Computed values

Task: estimate the rev-vdW-DF2 result for NH2NH* on CO-precovered Rh(111), 9.9 CO nm⁻² (cell cross-section 1.01 nm^2).
Answer: shortest bond from adsorbate N to surface Rh 2.06 Å, N-H bond length within the adsorbate 1.03 Å and N-N bond length within the adsorbate 1.44 Å